When In2Al2Ga2Te5Se [Cm] is calculated with DFT (LDA) (remark: doubtful: it includes the strain energy of another functional's geometry), the In₂Ga₄Te₅Se–In₂Al₄Te₅Se mixing energy (Cm endmembers as reference) is 1.060 meV per atom.